According to DFT-r2SCAN, a neutral Ru-on-Ni antisite in RuNiGe4 (space group R-3m) (24-atom cell, from the pure elements) (remark: doubtful: it includes the strain energy of another functional's geometry) has a defect formation energy of 0.27 eV.